Computed values

## the aqueous equilibrium H4P2O7 ⇌ H3P2O7⁻ + H⁺, ligand, in any protonation state: pyrophosphate
ωB97M-V/SMD//B3LYP-D4 with no outer waters and a literature proton hydration energy results
remark: this method missed its lab check; the method's mean absolute error on like measurements is 3.0 log units
pKa value at 25 °C: -3.7
Δ_rG⦵(25 °C): -20.8 kJ mol⁻¹

## the aqueous equilibrium [Zn(OH)2(H2O)3] ⇌ [Zn(OH)3(H2O)]⁻ + H2O + H⁺
ωB97M-V/SMD//B3LYP-D4 with no outer waters and a literature proton hydration energy results
remark: this method missed its lab check; the method's mean absolute error on like measurements is 4.1 log units
pKa value at 25 °C: 8.7
Δ_rG⦵(25 °C): 49.8 kJ mol⁻¹

## acid–base equilibrium [FeCl(H2O)5]²⁺ ⇌ H⁺ + [FeCl(OH)(H2O)4]⁺ in aqueous medium
r²SCAN-D4/SMD//B3LYP-D4 with no outer waters and a literature proton hydration energy results
remark: the same calculation in ωB97M-V/SMD missed its lab check; the method's mean absolute error on like measurements is 4.0 log units
pKa value at 25 °C: -3.8

## [Mn(OH)(H2O)5]⁺ = [Mn(OH)2(H2O)3] + H2O + H⁺ (aqueous)
PBE0-D3(BJ)/SMD//B3LYP-D4 with no outer waters and a literature proton hydration energy results
remark: the same calculation in ωB97M-V/SMD missed its lab check; the method's mean absolute error on like measurements is 4.1 log units
pKa value at 25 °C: 12.5

## loss of H⁺ from [CrO2(O2)(OH)]⁻ to give [CrO3(O2)]²⁻ in aqueous solution, ligand, in any protonation state: peroxide
LC-ωPBE-D3(BJ)/SMD//B3LYP-D4 with no outer waters and a literature proton hydration energy results
remark: the same calculation in ωB97M-V/SMD missed its lab check; the method's mean absolute error on like measurements is 4.1 log units
pKa value at 25 °C: 19.2

## loss of H⁺ from [Pd(OH)5(H2O)]⁻ to give [Pd(OH)6]²⁻ in aqueous solution
ωB97M-V/SMD//B3LYP-D4 with 12 explicit outer waters results
remark: this method missed its lab check; the method's mean absolute error on like measurements is 1.6 log units
pKa value at 25 °C: 7.5
Δ_rG⦵(25 °C): 42.9 kJ mol⁻¹

## the aqueous equilibrium [Fe(OH)(H2O)5]⁺ ⇌ [Fe(OH)2(H2O)4] + H⁺
PBE0-D3(BJ)/SMD//B3LYP-D4 with 12 explicit outer waters results
remark: the same calculation in ωB97M-V/SMD missed its lab check; the method's mean absolute error on like measurements is 2.2 log units
pKa value at 25 °C: 8.5

## formation of the [Co(OH)4(H2O)2]⁻ anion by H⁺ release from aqueous [Co(OH)3(H2O)3]
LC-ωPBE-D3(BJ)/SMD//B3LYP-D4 with no outer waters and a literature proton hydration energy results
remark: the same calculation in ωB97M-V/SMD missed its lab check; the method's mean absolute error on like measurements is 4.1 log units
pKa value at 25 °C: 13.8